Calculated properties

- beta-silver tetraiodocadmate (I-42m): HISS calculated energy band gap 3.39 eV
- orthorhombic Fe2NiB(100) (Pnma), slab thickness = 7.9 Å: PBEsol calculated energy band gap 0.00 eV
- monoclinic HfTaS3Se (Pm), sheet, 2-layer stack: HSE06+D3(BJ) calculated energy band gap 0.00 eV
- monoclinic Pb4SnSe5(100) (C2/m), slab thickness = 12.4 Å: PBEsol calculated energy band gap 0.63 eV